{"formula": "FeRuIr₆", "sg": "Cmmm", "xc": "PBEsol", "remark": "not the ground state", "energy of mixing from RuIr3 and FeIr3 in the I4/mmm structure [meV/atom]": 4.925, "Poisson's ratio (Hill average)": 0.232, "longitudinal speed of sound in a polycrystal [km/s]": 5.606, "transverse speed of sound in a polycrystal [km/s]": 3.311, "elastic Debye temperature [K]": 457.3}